First-principles data

r²SCAN predicts that a B2F10HPr(10-1) slab (space group P21/m) (terminated by F (out of 4 F) over F (out of F2B), H, FB (out of F2B), 3 F (out of 4 F) and FB, from the bulk band edges) (remark: 4f levels left out) has an ionization potential (IP) of 11.04 eV.